Calculated properties

formula	space group	system	theory	remark	minimum Pd–N interatomic distance in charge state +3 [Å]	minimum Pd–N interatomic distance in charge state +2 [Å]	minimum Pd–N interatomic distance in charge state +1 [Å]	minimum Pd–N interatomic distance in charge state 0 [Å]	minimum Pd–N interatomic distance in charge state -1 [Å]
YAl3N4	Cm	interstitial Pd, an ordered alloy	r2SCAN	this charge state isn't settled	2.20	2.19	2.04	1.98	2.35